Calculated properties

tetradymite-type Bi2Te2Se [R-3m] by r2SCAN with spin-orbit coupling => inversion energy by r2SCAN (negative if inverted) -0.37 eV